DFT results

1. monoclinic AlInB₄N₆ (space group Cm, monoclinic): PBE electron effective mass 1.20 m_e
2. trigonal AlGaCu₂O₄ (space group P-3m1, trigonal), neutral vacancy on the O sublattice (next to 3 Al and 1 Cu), 32-atom cell, from the pure elements: AM05 (remark: doubtful: it includes the strain energy of another functional's geometry) formation energy 5.56 eV
3. hexagonal MoHfN₂ (space group P-6m2, hexagonal), (11-20) face, 5.9 Å film: r2SCAN mean distance to the nearest neighbour 2.089 Å, distance between the film's outermost nuclei 4.560 Å, shortest distance between two atoms 2.014 Å
4. monoclinic Nb₃VTa₂C₆ (space group C2/m, monoclinic): PBEsol volume 10.7 Å³/atom
5. rhombohedral ordered Sn₀.₅Ge₀.₃Si₀.₂ (space group R3m, rhombohedral), Al substituting for Sn (next to 3 Ge and 1 Sn), 6.67% Al: r2SCAN lattice constant a 4.254 Å, lattice constant c 53.07 Å, mean distance from the doped site to its 4 nearest neighbours 2.532 Å, change in volume per atom -1.591 %
6. orthorhombic VHfTi₂Ge₄Si₄ (space group C222, orthorhombic): PET-MAD-S 1.6 (machine-learned potential) volume 15.0 Å³/atom
7. rhombohedral BiNaTe₂ (space group R3m, rhombohedral), (11-20) face, 7.9 Å film: PET-OMAD-S (machine-learned potential) surface energy 0.16 J/m2
8. tungsten disulfide, sheet: PBEsol electron affinity 3.80 eV
9. rhombohedral Ti₂CN (space group R-3m, rhombohedral), (11-20) face, 9.0 Å film: r2SCAN surface energy 3.45 J/m2
10. rhombohedral ordered In₀.₅Ga₀.₅Se (space group R3m, rhombohedral), sheet, 1 layer: r²SCAN+SOC (remark: doubtful) electron affinity 4.06 eV
11. orthorhombic PtCoFe₂ (space group Cmcm, orthorhombic), (001) face, 6.1 Å film: r2SCAN (remark: doubtful: it includes the strain energy of another functional's geometry) surface energy 1.72 J/m2
12. tetragonal ThYN₂ (space group P4/mmm, tetragonal): LDA volume 15.5 Å³/atom